At the DFT-r2SCAN level, a Sn–O defect pair (Sn_Ga–O_As) in cubic GaAs (charge 0, atom: As with 3 Ga at 2.43 to 2.44 Å and 1 Sn at 2.67 Å, 2.7 Å from the defect) shows a ground-state Bader charge of As of -0.70 e and a change in As Bader charge relative to the perfect crystal of -0.03 e.